Computed values

transition-state theory with Eckart tunneling on PW6B95-D3(BJ)//ωB97X-D3(BJ) run on Nb(N(CH₃)₂)5(g) + CH₃(g) → Nb(CH₃NCH₂)(N(CH₃)₂)4(g) + CH₄(g) (remark: not checked against measurements) finished: log₁₀ of the rate coefficient in cm³ molecule⁻¹ s⁻¹ at 100 °C in the high-pressure limit = -15.3, log₁₀ of the rate coefficient in cm³ molecule⁻¹ s⁻¹ at 200 °C in the high-pressure limit = -14.9, log₁₀ of the rate coefficient in cm³ molecule⁻¹ s⁻¹ at 300 °C in the high-pressure limit = -14.5, log₁₀ of the rate coefficient in cm³ molecule⁻¹ s⁻¹ at 400 °C in the high-pressure limit = -14.3